Computed values

amorphous SiO2 with 4.1 OH groups/nm², C atom (in C8H18MoN2; bonded to 3 H and C; one of 6 alike) of the adsorbed product of the step O-H* + O-Mo(NtBu)2(NMe2)* → (O)2Mo(NtBu)2* + HNMe2 (earlier: Mo(NtBu)2(NMe2)2 binds at O-H and loses NMe2 as HNMe2), adsorbed at an areal density of 0.69/nm²; r2SCAN on r2SCAN+rVV10 geometries (remark: one small patch, and a learned potential made the glass; the surface is metastable, as it has a lower form; the product may have lower forms); C Bader charge (ground state): 0.05 e; Bader charge on core-ionised C, counting the hole's positive charge: -1.11 e; gain in QTAIM electron population of the adsorbate due to the core hole (exaggerates the charge transfer): 0.10; full span of initial-state C 1s XPS shifts within the set of like atoms (highest − lowest): 0.60 eV
Mo(110) (clean surface), C atom (in C8H10O2Ru; bonded to 3 C and Ru; one of 2 alike) of reacted tricarbonyl(2,3-dimethylbutadiene)ruthenium (split into C8H10O2Ru (on Mo) and CO (on Mo)), adsorbed at an areal density of 0.89/nm²; r2SCAN on r2SCAN+rVV10 geometries (remark: other products may be lower; a charge-transfer final state, so the main line may lie higher); Bader charge on core-ionised C, counting the hole's positive charge: -1.22 e; gain in QTAIM electron population of the adsorbate due to the core hole (exaggerates the charge transfer): 0.86
Ru(0001) (clean surface), C atom (in C6H18HfN3; bonded to 3 H and N; C-N 1.45 Å; one of 5 alike) of the adsorbed product of the step Hf(NMe2)4 → Hf(NMe2)3* + NMe2*, adsorbed at an areal density of 0.99/nm²; r2SCAN on r2SCAN+rVV10 geometries (remark: the product may have lower forms; the hole is probably overscreened in this small cell; a charge-transfer final state, so the main line may lie higher); Bader charge on core-ionised C, counting the hole's positive charge: -0.77 e; gain in QTAIM electron population of the adsorbate due to the core hole (exaggerates the charge transfer): 0.79
amorphous HfO2 with 6.7 OH groups/nm², C atom (bonded to 2 H, C and I) of intact adsorbed EtI, adsorbed at an areal density of 0.84/nm²; r2SCAN on r2SCAN+rVV10 geometries (remark: one small patch, and a learned potential made the glass); C Bader charge (ground state): -0.18 e; Bader charge on core-ionised C, counting the hole's positive charge: -1.09 e; gain in QTAIM electron population of the adsorbate due to the core hole (exaggerates the charge transfer): 0.13
beta-Si3N4, O–C defect pair (O_N–C_Si), charge +1, on the N site with 3 Si at 1.73 Å, atom: C with 3 N at 1.38 to 1.40 Å, part of the defect; r²SCAN; net Bader charge on C in the ground state: 1.57 e
hydroxylated monoclinic ZrO2(-111) surface (4.5 bridging OH/nm²), C atom (in C5H9O2; bonded to 2 O and C) of reacted tBuCOOH (split into C5H9O2 (on Zr) and H (on O)), adsorbed at an areal density of 0.75/nm²; r2SCAN on r2SCAN+rVV10 geometries (remark: other products may be lower); C Bader charge (ground state): 1.62 e
hydrogen-passivated Si(100)-2×1 surface with a single H on every dimer atom, C atom (in C9H24HfN3; bonded to 3 H and N; one of 3 alike) of the adsorbed product of the step Si-H* + Hf(NEtMe)4 → Si-Hf(NEtMe)3* + HNEtMe, adsorbed at an areal density of 0.85/nm²; r2SCAN on r2SCAN+rVV10 geometries (remark: the product may have lower forms); C Bader charge (ground state): 0.50 e; Bader charge on core-ionised C, counting the hole's positive charge: -0.78 e; gain in QTAIM electron population of the adsorbate due to the core hole (exaggerates the charge transfer): 0.14; full span of initial-state C 1s XPS shifts within the set of like atoms (highest − lowest): 0.26 eV
bare a-Al2O3, C atom (in C2H6Al; bonded to 3 H and Al, and to Al of the surface) of reacted AlMe2Cl (split into C2H6Al (on Al and O) and Cl (on Al)), adsorbed at an areal density of 0.90/nm²; r2SCAN on r2SCAN+rVV10 geometries (remark: one small patch, and a learned potential made the glass; other products may be lower); C Bader charge (ground state): -0.92 e; Bader charge on core-ionised C, counting the hole's positive charge: -1.50 e; gain in QTAIM electron population of the adsorbate due to the core hole (exaggerates the charge transfer): 0.14
clean TiN(100), C atom (bonded to O and Ru) of intact adsorbed tricarbonyl(2,3-dimethylbutadiene)ruthenium, adsorbed at an areal density of 0.86/nm²; r2SCAN on r2SCAN+rVV10 geometries; C Bader charge (ground state): 0.88 e; Bader charge on core-ionised C, counting the hole's positive charge: 0.18 e; gain in QTAIM electron population of the adsorbate due to the core hole (exaggerates the charge transfer): 0.98
Ir(111) (clean surface), C atom (in C6H18HfN3; bonded to 3 H and N; C-N 1.45 Å) of the adsorbed product of the step Hf(NMe2)4 → Hf(NMe2)3* + NMe2*, adsorbed at an areal density of 0.98/nm²; r2SCAN on r2SCAN+rVV10 geometries (remark: the product may have lower forms); C Bader charge (ground state): 0.39 e